Task: estimate the DFT-LDA result for cubic VMnFeSn (F-43m).
Answer: electronic DOS in a window of about ±0.2 eV centered on the Fermi energy 0.269 states/eV per atom and mean Fermi speed 2.330 10⁵ m/s